DFT results

amorphous ternary oxide containing gallium and zinc in a mole ratio of 5 to 1, O atom (bonded to 2 Ga at 1.79 Å), defect-free, quenched sample 8 | LAK on r2SCAN geometries (remark: such values missed their lab check; a learned potential made the glass; the sign means little, as η is near 1) | ¹⁷O QCC (C_Q) 4.07 MHz
amorphous ternary oxide containing gallium and zinc in a mole ratio of 1 to 5, O atom (bonded to 4 Zn; to 5 Zn without the defect; 3.02 Å from the defect) at an O vacancy with one H 2.6 Å away (charge -1; as H on metal; the missing O was bonded to 1 Ga and 2 Zn; the metals nearest to the vacant site are Zn at 1.4 Å, Zn at 1.5 Å, Zn at 1.8 Å, Ga at 2.5 Å and Zn at 2.9 Å) | HSE06 on r2SCAN geometries (remark: such values missed their lab check; a learned potential made the glass; it may ionize in a larger cell; metals trap two of the electrons, and in HSE06 such forms are almost never as stable as charge +1; the sign means little, as η is near 1) | ¹⁷O QCC (C_Q) -2.93 MHz
amorphous In-Ga-Zn oxide (In:Ga:Zn = 3:2:1), O atom (bonded to 2 In and 1 Ga; 2.89 Å from the defect) at an O vacancy holding one H (charge -1; as H on metal; the missing O was bonded to 2 In and 1 Ga; nearest metals Ga at 1.9 Å, In at 2.3 Å, In at 2.3 Å, In at 3.3 Å and In at 3.5 Å) | LAK on r2SCAN geometries (remark: such values missed their lab check; a learned potential made the glass; it may ionize in a larger cell; metals trap two of the electrons, and in HSE06 such forms are almost never as stable as charge +1) | ¹⁷O QCC (C_Q) 4.51 MHz
amorphous oxide with a metal composition of In:Ga:Zn = 1:2:1, O atom (bonded to 1 In, 2 Ga and 1 Zn; 3.93 Å from the defect) at interstitial H (charge +1; as a hydroxyl; nearest metals Ga at 2.4 Å, Ga at 2.5 Å, Zn at 2.9 Å, In at 3.1 Å and Ga at 3.2 Å) | r2SCAN meta-GGA (remark: such values missed their lab check; a learned potential made the glass) | ¹⁷O QCC (C_Q) -2.11 MHz | asymmetry parameter of the nuclear quadrupole interaction 0.43